formula  symmetry  case  method  remark  result
CrAlB3(0 1 0)  Cm  5.9 Å film  DFT-PBEsol  doubtful  average distance from each atom to its closest neighbor 1.874 Å; geometric slab thickness excluding atomic radii 4.776 Å; minimum interatomic distance 1.657 Å
CoAg(11-20)  P-6m2  5.3 Å film  DFT (LDA)  -  total magnetic moment per atom 0.8 μ_B/atom
ordered Ba0.5Sr0.5O(1 1 0)  P4/mmm  10.7 Å film  revPBE  -  ionization potential (IP) 2.3 eV
WMoGeSi3  Amm2  -  PET-OMat-S (machine-learned potential)  -  atomic volume 14 A^3/atom